Simulation summary

| Crystal | Space group | Case | Theory | Result |
|---|---|---|---|---|
| Pd8Ge | I4/mmm | (301) face | the study of adsorption in BEEF-vdW (on RPBE's structures) | BEEF-vdW ensemble uncertainty in the H adsorption energy 0.09 eV; BEEF-vdW ensemble uncertainty in the S adsorption energy 0.22 eV; BEEF-vdW ensemble uncertainty in the adsorption energy difference between H and S 0.17 eV |
| D024 HfPd3 | P6_3/mmc | (0001) face | the study of adsorption in BEEF-vdW (on RPBE's structures) | BEEF-vdW ensemble uncertainty in the H adsorption energy 0.12 eV; BEEF-vdW uncertainty in the adsorption energy of CO 0.12 eV; BEEF-vdW ensemble uncertainty in the adsorption energy difference between H and CO 0.12 eV |
| NiAg27In4 | Pm-3m | (111) face, slab: large | the study of adsorption in BEEF-vdW (on RPBE's structures) | BEEF-vdW ensemble uncertainty in the H adsorption energy 0.09 eV; BEEF-vdW ensemble uncertainty in the Cl adsorption energy 0.14 eV; BEEF-vdW ensemble uncertainty in the adsorption energy difference between H and Cl 0.14 eV |
| MnFeNiSi | F-43m | (110) surface, slab: large | the study of adsorption in BEEF-vdW (on RPBE's structures) | BEEF-vdW ensemble uncertainty in the H adsorption energy 0.07 eV; BEEF-vdW ensemble uncertainty in the N adsorption energy 0.29 eV; BEEF-vdW ensemble uncertainty in the adsorption energy difference between H and N 0.25 eV |
| BaRu2P2 | I4/mmm | (001) face, slab: large | the study of adsorption in BEEF-vdW (on RPBE's structures) | BEEF-vdW ensemble uncertainty in the H adsorption energy 0.07 eV; BEEF-vdW ensemble uncertainty in the S adsorption energy 0.15 eV; BEEF-vdW ensemble uncertainty in the adsorption energy difference between H and S 0.19 eV |
| Rh2GeAs | Pmn2_1 | (101) face, slab: large | the study of adsorption in BEEF-vdW (on RPBE's structures) | BEEF-vdW ensemble uncertainty in the H adsorption energy 0.05 eV; BEEF-vdW ensemble uncertainty in the S adsorption energy 0.13 eV; BEEF-vdW ensemble uncertainty in the adsorption energy difference between H and S 0.11 eV |
| hollandite BaRu6O12 | P4/n | (100) face | the study of adsorption in BEEF-vdW (on RPBE's structures) | BEEF-vdW ensemble uncertainty in the H adsorption energy 0.16 eV; BEEF-vdW ensemble uncertainty in the S adsorption energy 0.24 eV; BEEF-vdW ensemble uncertainty in the adsorption energy difference between H and S 0.31 eV |
| Ti2TaC3 | Immm | (130) face, slab: large | the study of adsorption in BEEF-vdW (on RPBE's structures) | BEEF-vdW ensemble uncertainty in the H adsorption energy 0.11 eV |
| Ti4WC5 | I4/m | (001) face, slab: large | the study of adsorption in BEEF-vdW (on RPBE's structures) | BEEF-vdW ensemble uncertainty in the H adsorption energy 0.10 eV |
| Ti2Al2N | P-3m1 | (0001) surface, slab: large | the study of adsorption in BEEF-vdW (on RPBE's structures) | BEEF-vdW ensemble uncertainty in the H adsorption energy 0.12 eV; BEEF-vdW ensemble uncertainty in the N adsorption energy 0.43 eV; BEEF-vdW ensemble uncertainty in the adsorption energy difference between H and N 0.33 eV |
| Nb6Si5 | Ccce | (010) face, slab: large | the study of adsorption in BEEF-vdW (on RPBE's structures) | BEEF-vdW ensemble uncertainty in the H adsorption energy 0.05 eV |
| Nb2GaSi3 | C2 | (130) face, slab: large | the study of adsorption in BEEF-vdW (on RPBE's structures) | BEEF-vdW ensemble uncertainty in the H adsorption energy 0.07 eV |
| CaCu4Zn5In2 | P4/mbm | (101) face, slab: large | the study of adsorption in BEEF-vdW (on RPBE's structures) | BEEF-vdW ensemble uncertainty in the H adsorption energy 0.11 eV |
| PdBi | P6_3/mmc | (11-22) face, slab: large | the study of adsorption in BEEF-vdW (on RPBE's structures) | BEEF-vdW ensemble uncertainty in the H adsorption energy 0.10 eV; BEEF-vdW uncertainty in the adsorption energy of CO 0.13 eV; BEEF-vdW ensemble uncertainty in the adsorption energy difference between H and CO 0.10 eV |
| Hf4AuH3 | P-4m2 | (001) face, slab: large | the study of adsorption in BEEF-vdW (on RPBE's structures) | BEEF-vdW ensemble uncertainty in the H adsorption energy 0.12 eV; BEEF-vdW ensemble uncertainty in the S adsorption energy 0.23 eV; BEEF-vdW ensemble uncertainty in the adsorption energy difference between H and S 0.17 eV |
| PtTe5 | P2/m | (001) face | the study of adsorption in BEEF-vdW (on RPBE's structures) | BEEF-vdW ensemble uncertainty in the H adsorption energy 0.22 eV; BEEF-vdW uncertainty in the adsorption energy of OOH 0.33 eV; BEEF-vdW ensemble uncertainty in the adsorption energy difference between H and OOH 0.18 eV |